DFT results

Within DFT (PBE), TiVN₂ (space group #166) (NSP calculation) is found to have a K_0 of 296 GPa.